DFT results

DFT (PBEsol) predicts that the (111) facet of Ag<sub>3</sub>Pt (Pm-3m, no. 221) (9.3-Å-thick slab) has a mean distance to the nearest neighbour of 2.794 Å, a distance between the film's outermost nuclei of 6.993 Å and a shortest distance between two atoms of 2.757 Å.
DFT-LDA gives Si<sub>4</sub>TaZr<sub>3</sub> (Pm, no. 6) a formation energy of -0.88 eV per atom.
DFT (PBE) gives the (010) facet of MoW (Cmmm, no. 65) (6.7-Å-thick slab) a mean distance to the nearest neighbour of 2.689 Å, a distance between the film's outermost nuclei of 4.359 Å and a shortest distance between two atoms of 2.673 Å.
DFT (PBEsol) predicts that Be9Mg2Ga (P-62m) has a formation energy of 0.35 eV per atom.
r2SCAN meta-GGA gives PtNiSi2 (Pmc21) a density of states within about 0.2 eV of the Fermi level of 0.237 states/eV per atom.
r2SCAN meta-GGA gives As substituting for Te (next to 3 Sn) in ZrSn3Te8 (R-3m) (6.25% As) a density of states within about 0.4 eV of the Fermi level of 0.504 states/eV per atom.
optB88-vdW predicts that a two-dimensional crystal of BN (with +1.6% equibiaxial strain applied in the sheet plane) has an ionization potential of 6.12 eV.
DFT (PBE) predicts that the (010) surface of PtPd2Ni3Si3 (Amm2) (21.3 Å film) has a surface energy of 1.64 J/m².
MACE-MPA-0+D3(BJ) (machine-learned potential) predicts that BiLaOSe<sub>2</sub> (P4/nmm, no. 129) has a volume of 24.0 Å³ per atom.
r2SCAN meta-GGA predicts that half-Heusler NiSiTi has a calculated smallest direct gap of 1.536 eV.
PET-OMat-S (machine-learned potential) gives HfMo<sub>2</sub>O<sub>8</sub>Ti (Pmmm, no. 47) a volume of 11.9 Å³ per atom.
PBE+D3(BJ) gives a sheet of YTe3 (Cmcm) (1 layer) (remark: doubtful) a density of states within about 0.2 eV of the Fermi level of 0.237 states/eV per atom.
DFT (PBEsol) gives La<sub>3</sub>Mg (Pm-3m, no. 221) (remark: doubtful) a mean Fermi velocity of 3.344 10⁵ m/s.
DFT (PBE) gives cubic NZr a lattice constant a of 4.594 Å, a density of 7.209 g/cm³, a mean distance to the nearest neighbour of 2.297 Å and a mean distance from Zr to its 6 nearest neighbours of 2.297 Å. In the lab, NZr (Fm-3m) shows a = 4.577 Å (fcc) and a density of 7.18 g/cm³.
HSE06 hybrid DFT gives a Hf<sub>Ti</sub> center (site 2 of 3) in Ge<sub>3</sub>Pt<sub>4</sub>SiTi<sub>4</sub> (Amm2, no. 38) (sublattice concentration 1/8) a calculated widest gap near the Fermi level of 1.662 eV and a calculated gap between filled and empty levels of 1.662 eV.
DFT (PBEsol) gives Cd<sub>3</sub>O<sub>8</sub>Sn<sub>2</sub>Zn (Pm, no. 6) a formation energy of -1.40 eV per atom.